Crystal	Case	Method	Remark	¹³C Fermi contact term a [MHz]	b(¹³C) (where A∥ = a + 2b) [MHz]	Integrated spin magnetization in the atom's Voronoi volume [electrons]
cubic diamond (C)	complex of a substitutional Mg dopant and a substitutional O dopant (MgC–OC), charge 0, spin 1, about Cs symmetry, nucleus: C with 3 C at 1.48 to 1.51 Å and 1 Mg at 1.83 Å, 3.23 Å from the atom with the most spin, mean of 2 alike	PBEsol on HSE06 geometries	the ground state is unsure	7.05	7.57	0.123
3C-SiC	Zn dopant on a Si site (ZnSi), 3C polytype, charge 0, spin 1, about C3v symmetry, nucleus: C with 4 Si at 1.88 to 1.89 Å, 2.95 Å from the atom with the most spin, mean of 3 alike	DD-PBE0 on HSE06 geometries	-	2.86	1.80	0.031